Formula; Symmetry; System; Theory; Result; experiment
α-cristobalite silicon dioxide; -; (100) face, 5.0 Å film; r²SCAN+D3(BJ); E_vac − E_VBM 8.95 eV; SiO2 (amorphous): ionisation energy 9.4 eV
AlInPSb; R3m, no. 160; -; DFT-r2SCAN; "unit-cell edge length a 4.277 Å; unit cell dimension c 20.82 Å; crystal density 4.449 g/cm³; average nearest-neighbor distance 2.490 Å; shortest interatomic contact 2.359 Å"; -
TiO2; Pnma; (010) surface, 3.7 Å film; DFT-PBEsol; surface energy γ 0.38 J/m^2; TiO2 (rutile, P42/mnm): mean surface energy 2.2 J/m² (anhydrous surface)
Fe2Ni; Cmme, no. 67; -; DFT-PBEsol; net magnetization 1.77 Bohr magnetons per atom; -